Ag(C2H6N2S)(CN) [No. 2] by r2SCAN+rVV10 => mean Bader basin volume V_Bader of Ag 21.3 Å3, mean Bader basin volume V_Bader of C 9.4 Å3, mean Bader basin volume V_Bader of N 17.1 Å3, mean Bader basin volume V_Bader of H 4.7 Å3, mean Bader basin volume V_Bader of S 25.1 Å3
BaSrAs3 [No. 65] by r2SCAN+rVV10 => mean Bader basin volume V_Bader of Ba 27.5 Å3, mean Bader basin volume V_Bader of Sr 20.2 Å3, mean Bader basin volume V_Bader of As 31.7 Å3